Al5 Ga2 Ge1 Sb8 in #5, two solute atoms far from each other by PBEsol (remark: doubtful) → defect pairing energy (negative when pairing is favourable) -0.041 eV
As1 Cd3 Se3 Te5 Zn6 in #8, two solute atoms far from each other by PBEsol+D3(BJ) (remark: doubtful: it includes the strain energy of another functional's geometry) → defect pairing energy (negative when pairing is favourable) -0.005 eV
F16 La3 Na3 O2 Sr3 in #1, middle impurity pair by MS1 (remark: doubtful: it includes the strain energy of another functional's geometry) → defect pairing energy (negative when pairing is favourable) 0.007 eV
Ge2 Si13 Yb9 in #1, close dopant pair by HSE06 (remark: doubtful: it includes the strain energy of another functional's geometry) → defect pairing energy (negative when pairing is favourable) -0.378 eV
Be2 Cu4 P1 S7 Sn2 in #8, two solute atoms far from each other by PBEsol → defect pairing energy (negative when pairing is favourable) -0.004 eV
BaAl4SeS6 in P1, far pair by r2SCAN-L (remark: doubtful: it includes the strain energy of another functional's geometry) → defect pairing energy (negative when pairing is favourable) -0.019 eV
Zr6N7Br in P1, close pair by HSE06 (remark: doubtful: it includes the strain energy of another functional's geometry) → defect pairing energy (negative when pairing is favourable) -8.556 eV
Gd2 Nb2 O7 P1 in #1, close dopant pair by PBEsol+U (remark: doubtful: it includes the strain energy of another functional's geometry) → defect pairing energy (negative when pairing is favourable) -3.501 eV